DFT results

- FeGaTeO6 (Cmmm): r2SCAN+U net magnetization 0.0 μ_B/atom
- cesium strontium bromide CsSrBr3 (Pnma): DFT (PBE) density 3.61 g cm⁻³, energy above the lowest-energy combination of other phases -27 meV per atom, cohesive energy Ec 3.34 eV per atom
- GePtTe3 (R3m): r2SCAN+rVV10 density 8.13 g cm⁻³, energy above the lowest-energy combination of other phases 37 meV per atom, cohesive energy Ec 3.78 eV per atom, D(EF) 0.27 per eV per atom
- Li2FeO3 (R3): r2SCAN+U ΔEf -1.8 eV per atom